DFT results

Formula  Case  Functional  Remark  Result
bare Mo(110)  reaction OctPO3H2 → C8H18O3P* + H* (by C-H scission; OctPO3H2 = octylphosphonic acid), 1.54 nm² cell  rev-vdW-DF2//r2SCAN+rVV10  r2SCAN+rVV10 missed its lab check on barriers  transition-state energy (relative to the separated reactants) -1.40 eV
amorphous SiO2 with 4.1 OH per 100 Å² of surface  reaction Ru(tmm)(CO)3 → Ru(tmm)(CO)2* + CO (Ru(tmm)(CO)3 = tricarbonyl(trimethylenemethane)ruthenium) at a full inhibitor layer of CF3COOH (bound by CF3COOH + OH* → C2O2F3* + H2O; 3.4 per nm²), less one molecule per cell,, 1.45 nm² supercell  rev-vdW-DF2//r2SCAN+rVV10  not checked against measurements; an unconfirmed saddle; one patch of a glass that a learned potential made; the slab has a lower form  transition-state energy (relative to the separated reactants) 1.41 eV; activation barrier (from the adsorbed state) 1.95 eV; shift of the transition-state energy by the inhibitor (inhibited less uninhibited surface, each at its best site) 0.33 eV